DFT results

- Rb₂AgFeF₆ (Fm3̄m): r2SCAN+U E above hull 0.0 meV atom⁻¹, D_calc 4.58 g/cm3
- YZrMo₄ (F4̄3m): r2SCAN meta-GGA elastic constant C11 228 GPa, elastic constant C12 142 GPa, elastic constant C44 54.3 GPa
- V₅CrMn₆ (Immm): r2SCAN meta-GGA bulk modulus K 90 GPa
- TiRhPdZn (I-4m2): r2SCAN meta-GGA wavelength of the reflectance dip 480 nm, R_min at the reflectivity dip 50 %
- La₂TiZnSb₂O₂ (P4̄m2): r2SCAN meta-GGA heat of formation -1.97 eV/atom
- Y₇FeCl₁₂ (R3̄): r2SCAN+rVV10 mean Bader effective charge QB of Y 1.77 e, mean Bader effective charge QB of Fe -2.81 e, mean Bader effective charge QB of Cl -0.80 e
- TbCuGe (P6₃mc): r2SCAN meta-GGA G-modulus 51.0 GPa, Young's modulus (Y) 128 GPa, Poisson ratio 0.26, D_calc 8.56 g/cm3, modulus of hydrostatic compression 75.0 GPa, Ranganathan–Ostoja-Starzewski anisotropy index 2.4
- calcium metaborate-I: r2SCAN meta-GGA conduction-band effective mass 0.53 m₀
- Na₂YbCdSb₂ (Pmc2₁): r2SCAN+rVV10 mean Bader effective charge QB of Na 0.81 e, mean Bader effective charge QB of Yb 1.36 e, mean Bader effective charge QB of Cd 0.07 e, mean Bader effective charge QB of Sb -1.52 e
- Ba₂SrGa₂As₄ (C2/m): r2SCAN + spin-orbit coupling r2SCAN+SOC band gap 0.17 eV
- Fe3OF5 (Cmmm): r2SCAN+U shifted to the HSE06 gap refractive index in the long-wavelength limit 1.74, electronic dielectric constant 3.04, 589 nm refractive index 1.86, optical birefringence (λ → ∞) 0.188, 589 nm birefringence 0.181, direct-transition absorption onset at α = 1 × 10⁴ cm⁻¹ 1.59 eV
- SrCa₂Ag₂Ge₂ (R3̄m): r2SCAN meta-GGA magnitude of e²qQ/h at the Ca site 1.14 MHz, position of the highest-frequency peak in the calcium NQR spectrum 0.245 MHz, Vzz at the Ag nucleus 17.8 ×10²¹ V/m², EFG asymmetry parameter η at the Ag site 0.00, Vzz at the Ge nucleus 0.74 ×10²¹ V/m², EFG asymmetry parameter η at the Ge site 0.00
- Sc₂CuAu₂ZnAl₂ (P4̄m2): r2SCAN meta-GGA bulk modulus K 120 GPa
- Ni₆Cu₃Zn (Cm): r2SCAN meta-GGA worst-axis ρ0λ 13.4 ×10⁻¹⁶ Ω m², degree of transport spin polarisation 62 %
- BiAsO3 (P21/c): HSE06 hybrid DFT calculated electronic band gap 3.29 eV
- Ba2B2O5 (P21/c): HSE06 hybrid DFT calculated electronic band gap 5.70 eV
- Ca₃Cu₃Zn (C2/m): r2SCAN meta-GGA elastic constant C46 3.3 GPa
- Hf₄Rh₇Sn₆ (Im3̄m): r2SCAN meta-GGA absorptive part of the interband relative permittivity at 3 eV 16, absorptive part of the interband relative permittivity at 5 eV 10
- ZnMnIn₂O₆ (R3): r2SCAN+U Vzz at the Zn nucleus 3.05 ×10²¹ V/m², EFG asymmetry parameter η at the Zn site 0.00, magnitude of e²qQ/h at the Zn site 8.99 MHz, position of the highest-frequency peak in the zinc NQR spectrum 2.70 MHz, Vzz at the Mn nucleus 0.056 ×10²¹ V/m², EFG asymmetry parameter η at the Mn site 0.00
- TiNi10B3 (Fm-3m): r2SCAN meta-GGA real part of the dielectric function at 633 nm -6.6, imaginary part of the dielectric function at 633 nm 28
- Ba2Ag6Ga3 (P-62m): r2SCAN meta-GGA real part of the dielectric function at 633 nm -11, imaginary part of the dielectric function at 633 nm 20
- C₁₂H₈Br₂O (Ccc2): r2SCAN+rVV10 shifted to the HSE06 gap refractive index in the long-wavelength limit 1.82, electronic dielectric constant 3.32, 589 nm refractive index 1.88, optical birefringence (λ → ∞) 0.389, 589 nm birefringence 0.440, reciprocal dispersive power 21
- Hf₃Ir₅B₂ (P4/mbm): r2SCAN meta-GGA CIELAB lightness 74, a* 4, CIELAB b* (+ yellow, − blue) -3, colour coordinate C* (CIELAB) 5
- NpCl₆ (R3̄): r2SCAN+rVV10 average Bader volume of Np 15.9 Å^3, average Bader volume of Cl 30.3 Å^3
- Li₂CaSiS₄ (I4̄2m): HSE06 hybrid DFT calculated electronic band gap 3.71 eV
- BaSrCu2O4 (P4/mmm): r2SCAN shifted to the HSE06 gap refractive index in the long-wavelength limit 2.58, electronic dielectric constant 6.65, 589 nm refractive index 3.27, optical birefringence (λ → ∞) 0.849, 589 nm birefringence 1.689, direct-transition absorption onset at α = 1 × 10⁴ cm⁻¹ 2.51 eV
- Ba₂PbB₆O₁₂ (R3̄): r2SCAN meta-GGA electron effective mass mn* (density of states) 3.6 m₀, effective density of states in the conduction band at 300 K 1.7e+20 cm⁻³, CB1–CB2 separation 0.53 eV, hole effective mass 2.7 m₀, hole DOS mass mdh 2.5 m₀, valence-band effective DOS at 300 K 9.8e+19 cm⁻³
- TiNiRhPd (Pmmm): r2SCAN meta-GGA Vzz at the Ti nucleus 0.78 ×10²¹ V/m², EFG asymmetry parameter η at the Ti site 0.47, magnitude of e²qQ/h at the Ti site 4.63 MHz, position of the highest-frequency peak in the titanium NQR spectrum 0.970 MHz, Vzz at the Ni nucleus 1.59 ×10²¹ V/m², EFG asymmetry parameter η at the Ni site 0.07
- Zr2Ag3Al2 (Cmmm): r2SCAN meta-GGA smallest aluminum–aluminum separation d_min 2.58 Å, distance between the nearest silver and aluminum atoms 2.72 Å, smallest silver–silver separation d_min 2.78 Å, distance between the nearest zirconium and aluminum atoms 2.87 Å
- Sc₃RhGa₂AlSn₂ (Amm2): r2SCAN meta-GGA DOS at the Fermi level (SOC included) 0.29 per eV per atom
- Cr4MnRh15 (P4/mmm): r2SCAN meta-GGA atomic volume 13.6 Å³/atom
- NiPd₅ (P4/mmm): r2SCAN meta-GGA worst-axis ρ0λ 9.35 ×10⁻¹⁶ Ω m², degree of transport spin polarisation 21 %